rev-vdW-DF2 run on Al(C₂H₅)₂F* → Al(C₂H₅)₂* + F* on Al/Ir-terminated IrAl(110) (remark: this method missed its lab check) finished: activation energy from the adsorbed reactant = 1.09 eV, E_a,app (from the gas-phase reactant) = -1.17 eV
rev-vdW-DF2 run on reaction Ir(EtCp)(cod)* → Ir(cyclo[C(CHCH3)CHCHCHCH])(cod)* + H* on Si-terminated IrSi(011) (axes b < a < c), cod: 1,5-cyclooctadiene (remark: this method missed its lab check; the barrier may be too low, as DFT didn't follow the whole path; the barrier may be far too high, as the path may not begin at the reactant's lowest pose) finished: activation energy from the adsorbed reactant = 1.02 eV, E_a,app (from the gas-phase reactant) = -0.37 eV
optB88-vdW//rev-vdW-DF2 run on the reaction HCl* → Cl* + H* on Mo(110) precovered with 8.9 Cl per nm², 1.12 nm² cell (remark: the same calculation in rev-vdW-DF2 missed its lab check on clean surfaces' barriers; the barrier may be too high, as the path starts above the reactants' lowest state; the layer rearranges into a higher form than its reference, and a lower one may exist) finished: activation energy from the adsorbed reactant = 0.85 eV, E_a,app (from the gas-phase reactant) = 0.61 eV
r2SCAN+rVV10//rev-vdW-DF2 run on reaction Ru(cyclo[CH2CHCHCHCHCH])(C6H6)* → Ru(C6H6)* + cyclo[CH2CHCHCHCHCH]* on Ru/Si-terminated CsCl-type RuSi(110) (remark: the same calculation in rev-vdW-DF2 missed its lab check) finished: activation energy from the adsorbed reactant = 1.09 eV
rev-vdW-DF2 run on the reaction PH3* → PH2* + H* on Rh(111) (remark: this method missed its lab check; the saddle is mainly another motion than the bond's breaking) finished: activation energy from the adsorbed reactant = 0.10 eV, E_a,app (from the gas-phase reactant) = -1.61 eV
rev-vdW-DF2 run on the reaction CH3CH2CH2CH2* → CH3CH2CH2CH* + H* on Co(0001) (remark: this method missed its lab check) finished: activation energy from the adsorbed reactant = 0.51 eV
rev-vdW-DF2 run on the reaction cyclo[CH2CH2CHCHCH]* → CpH* + H* on Sc/Si-terminated ScSi(010) (axes c < a < b) (remark: this method missed its lab check; the barrier may be too low, as DFT didn't follow the whole path) finished: activation energy from the adsorbed reactant = 0.77 eV
optB88-vdW//rev-vdW-DF2 run on reaction Ru(Me-amd)2(CO)2* → Ru(CH3NC(CH3)NCH2)(Me-amd)(CO)2* + H* on Ru(0001) precovered with 5.0 H per nm², 1.59 nm² cell, Me-amd: N,N'-dimethylacetamidinate (remark: the same calculation in rev-vdW-DF2 missed its lab check on clean surfaces' barriers; the search may have missed a lower arrangement of the layer) finished: activation energy from the adsorbed reactant = 0.79 eV, E_a,app (from the gas-phase reactant) = -2.70 eV, transition-state energy relative to that on the clean surface, both referenced to the gas phase = 0.05 eV
rev-vdW-DF2 run on the reaction CH3C(O)NCH* → CH3C(O)N* + CH* on Ni(111) (remark: this method missed its lab check) finished: activation energy from the adsorbed reactant = 0.94 eV
rev-vdW-DF2 run on Al(C₂H₅)F dissociation into AlF and C₂H₅ on the Al-terminated (110) surface of γ-TiAl (remark: this method missed its lab check; the top lies below the separated reactants or products) finished: activation energy from the adsorbed reactant = 0.50 eV
rev-vdW-DF2 run on reaction TiCpCl3* → TiCpCl2* + Cl* on Si-terminated C49-TiSi2(021) (axes a < c < b) (remark: this method missed its lab check; DFT didn't follow the whole path) finished: activation energy from the adsorbed reactant = 0.15 eV, E_a,app (from the gas-phase reactant) = -0.35 eV
RPBE//rev-vdW-DF2 run on N(CH₃)₂* → CH₃NCH₂* + H* on N/Ti-terminated TiN(100) (remark: the saddle has no imaginary mode on a rigid slab) finished: activation energy from the adsorbed reactant = 1.14 eV
optB88-vdW//rev-vdW-DF2 run on bond scission of adsorbed CH₂CHCH that gives C₂H₂* and CH₂* on the Si-terminated (111) surface of CoSi₂ (remark: the same calculation in rev-vdW-DF2 missed its lab check) finished: activation energy from the adsorbed reactant = 1.01 eV
optB88-vdW//rev-vdW-DF2 run on AlH(CH₃)₂Cl* → AlH(CH₃)₂* + Cl* on Al/Rh-terminated RhAl(110) (remark: the same calculation in rev-vdW-DF2 missed its lab check; a bond is so stretched that an adsorbate may be little more than its pieces; the barrier may be far too high, as the path may not begin at the reactant's lowest pose; only an estimate, as no saddle converged) finished: activation energy from the adsorbed reactant = 0.29 eV
optB88-vdW//rev-vdW-DF2 run on reaction Mo(HN(CH3)2)(N(CH3)2)2(NH)* → Mo(N(CH3)2)2(NH)* + HN(CH3)2* on Mo/N-terminated β-Mo2N(001) (remark: the same calculation in rev-vdW-DF2 missed its lab check; the barrier may be too low, as DFT didn't follow the whole path) finished: activation energy from the adsorbed reactant = 0.84 eV
optB88-vdW//rev-vdW-DF2 run on dissociation of adsorbed cyclo[CH(SiI)CHCHCHCH] into adsorbed Cp and SiI on Si-terminated RhSi(011) (MnP structure, axes b < a < c) (remark: the same calculation in rev-vdW-DF2 missed its lab check; further bonds break past the saddle) finished: activation energy from the adsorbed reactant = 0.72 eV